According to PBE, rubidium graphite (RbC$_8$) in P6/mmm (remark: doubtful) has a near-Fermi-level density of states (DOS, window half-width ≈ 0.2 eV) of 0.227 states/eV per atom. According to PET-OMAD-S (machine-learned potential), a (11$\bar{2}$0)-oriented surface of In$_2$NAs in R3m (3.9 Å thick) has an E$_{surf}$ of 0.38 J/m^2. According to optB88-vdW, WSnTeSe$_3$ in C2/m has a V/N of 29.3 Å3/atom. At the r2SCAN level, a neutral boron monovacancy (VB) (site 1 of 3) in hP12-tungsten diboride (calculated in a cell of 48 atoms) shows an average outward relaxation of the first-neighbor shell around the defect of 0.006 Å and a maximum host-atom displacement Δr$_{max}$ of 0.066 Å. According to PBEsol, the (001) surface of CrB-type ScSi in Cmcm (7.3 Å film) has a near-Fermi-level density of states (DOS, window half-width ≈ 0.2 eV) of 0.652 states/eV per atom. At the SCAN level, a film with its surfaces parallel to the (110) planes of LiAg$_2$Ge (thickness ≈ 9 Å) shows a near-Fermi-level density of states (DOS, window half-width ≈ 0.2 eV) of 0.307 states/eV per atom. At the HSE06 level, a 2D sheet of CdI2-type hafnium disulfide (thickness 1 layer) shows a valence band maximum below the vacuum level of 6.99 eV. According to r2SCAN+D3(BJ), a (110)-oriented surface of tin disulfide (SnS$_2$) in I$\bar{4}$2d (12.2 Å thick) has an E$_{vac}$ − E$_{CBM}$ of 4.86 eV. In the lab, SnS2 (P-3m1) shows an electron affinity of 4.16 eV (single crystal, 300 K, slight surface contamination, possible band bending, XPS and IPES). According to WC, a 2D sheet of Ta$_3$PtS$_8$ (remark: doubtful: it includes the strain energy of another functional's geometry) has an E$_f$ of -0.82 eV/atom. At the r2SCAN level, Hf$_3$AlC in Cmcm shows a ρ of 11.08 g/cm3, a mean nearest-neighbour (NN) spacing of 2.391 Å, a length of lattice vector a of 3.343 Å, a b-axis lattice constant of 11.46 Å, a cell length c of 8.989 Å and an average distance d$_{avg}$ from C to the 6 nearest atoms of 2.272 Å. At the PBE level, a 2D sheet of ZrPtSe$_4$ shows an E$_f$ of -0.81 eV/atom. At the PBE level, the (100) surface of Si3C2Ge in C2 (5.1 Å film) (remark: doubtful) shows a work function φ of 4.98 eV.